We ran DFT (r2SCAN) on L21 Co₂TaAl (remark: metallic, and in good metals electrons carry most of the heat) and found that its bulk over shear modulus is 1.78, its longitudinal sound speed is 6.00 km/s, its transverse sound speed is 3.40 km/s, its mean sound speed is 3.78 km/s, its Debye temperature is 479 K and its minimum lattice thermal conductivity is 1.3 W/(m K).